Simulation summary

ordered LiSn0.5Ge0.5S2 [Cm], -1.5% equibiaxial strain in (100) / LAK (remark: doubtful) / hole effective mass (harmonic mean over directions): 0.696 m₀
SnCdK2I6 [R3] / r2SCAN+D3(BJ) / hole effective mass (harmonic mean over directions): 0.743 m₀
MgTlSbBr6 [P312] / GLLB-SC / hole effective mass (harmonic mean over directions): 2.075 m₀
ordered AlTe0.5Se0.25S0.25 [R3m] / rVV10 / hole effective mass (harmonic mean over directions): 0.351 m₀ / G_H: 16.78 GPa / modulus of elasticity (Hill average): 42.33 GPa / C11: 79.90 GPa / C12: 22.38 GPa
MgSnC2N4 [R-3m] / mBEEF / hole effective mass (harmonic mean over directions): 3.558 m₀
scheelite-type VYO4 / rSCAN / hole effective mass (harmonic mean over directions): 2.195 m₀
alpha-quartz GeO2 [P3121], uniaxial strain ε = -3% along [0001] / AM05 (remark: doubtful) / hole effective mass (harmonic mean over directions): 4.073 m₀
CaGe2Te3 [Immm] / r2SCAN / hole effective mass (harmonic mean over directions): 0.108 m₀
ordered Rb0.4Na0.6Br [C2/m], uniaxial strain ε = +1% along [001] / r2SCAN (remark: doubtful: differences from other cells or methods may come from unequal k-meshes, smearings or other settings) / hole effective mass (harmonic mean over directions): 1.386 m₀ / energy relative to the unstrained structure: 0.261 meV per atom / σ (uniaxial, tension positive): 0.181 GPa
HfSnO4 [P4/nmm] / PBEsol / hole effective mass (harmonic mean over directions): 0.942 m₀
Li4HF3 [Pm-3m], uniaxial strain ε = +0.75% along [111] / PBEsol / hole effective mass (harmonic mean over directions): 1.950 m₀ / energy relative to the unstrained structure: 0.183 meV per atom / σ (uniaxial, tension positive): 0.990 GPa
BiNbO4 [I41/a], on the lattice of BiVO4 / PBEsol / hole effective mass (harmonic mean over directions): 1.374 m₀
YbNbO4 [I41/amd] / HLE17 (remark: 4f levels left out) / hole effective mass (harmonic mean over directions): 1.731 m₀
NbNaO3 [P4mm], sheared by +1.8% between the [001] and [110] axes / GLLB-SC (remark: doubtful) / hole effective mass (harmonic mean over directions): 1.889 m₀
PbTi2SnO6 [Amm2], -1.5% uniaxial strain along [100], other dimensions held / HSE06 (remark: doubtful) / hole effective mass (harmonic mean over directions): 0.612 m₀
Sn2YLaSb2O12 [P31m], +1.5% equibiaxial strain in (0001) / r2SCAN (remark: doubtful) / hole effective mass (harmonic mean over directions): 3.084 m₀
SnSi2O6 [C222] / r2SCAN / hole effective mass (harmonic mean over directions): 1.955 m₀
PbInI3 [Cmcm] / LAK / hole effective mass (harmonic mean over directions): 1.195 m₀
HfK2Br5I [I4mm] / LDA / hole effective mass (harmonic mean over directions): 0.841 m₀
C18H10Cl2O2Se2 [P-1] / r2SCAN+D3(BJ) (remark: doubtful) / hole effective mass (harmonic mean over directions): 5.750 m₀
IBr3 [P-1], at p = 2 GPa / LDA / hole effective mass (harmonic mean over directions): 1.646 m₀
Hg2GeS4 [I-42m] / GLLB-SC (remark: doubtful) / hole effective mass (harmonic mean over directions): 0.428 m₀
InGaP2 [P3m1], +0.75% biaxial strain in the (0001) plane / vdW-DF-cx / hole effective mass (harmonic mean over directions): 0.176 m₀
SbAl7P2As6 [Pm] / LAK (remark: doubtful) / hole effective mass (harmonic mean over directions): 0.639 m₀
ordered Hg0.75Zn0.25S0.75Te0.25 [Pm] / mBJ / hole effective mass (harmonic mean over directions): 0.295 m₀ / optical transition energy (median): 4.776 eV
PdTi2S6 [P-1] / r2SCAN+D3(BJ) (remark: doubtful) / hole effective mass (harmonic mean over directions): 1.082 m₀
C6H4BCl3N2Se [C2/m] / TASK (remark: doubtful) / hole effective mass (harmonic mean over directions): 2.740 m₀
BP [P42/mnm] / r2SCAN / hole effective mass (harmonic mean over directions): 0.360 m₀
HfSn2S5Se [Cm], at 1 GPa / LDA (remark: doubtful) / hole effective mass (harmonic mean over directions): 0.587 m₀
PtLiRbF6 [P-31c] / r2SCAN (remark: doubtful) / hole effective mass (harmonic mean over directions): 7.567 m₀
demicheleite-(I) (BiSI) / r2SCAN+D3(BJ) / hole effective mass (harmonic mean over directions): 1.007 m₀
ZrO2 [Pca21], sheared by +1.5% between the [010] and [100] axes / PBEsol / hole effective mass (harmonic mean over directions): 1.962 m₀ / energy relative to the unstrained structure: 0.966 meV per atom / shearing stress: 1.838 GPa